Calculated properties

Ca2Pd3As [R-3m, rhombohedral] was studied in r²SCAN, where its nearest neighbours (Pd–As) equals 2.65 Å and its nearest neighbours (Ca–Pd) equals 3.06 Å.

Within r²SCAN, Ba3Sn2Ge4 [C2/m, monoclinic] is found to have a states at the Fermi level per eV per atom of its element (Ba 5d) of 0.064, a states at the Fermi level per eV per atom of its element (Sn 5s) of 0.006, a states at the Fermi level per eV per atom of its element (Sn 5p) of 0.035, a states at the Fermi level per eV per atom of its element (Ge 4s) of 0.013 and a states at the Fermi level per eV per atom of its element (Ge 4p) of 0.046.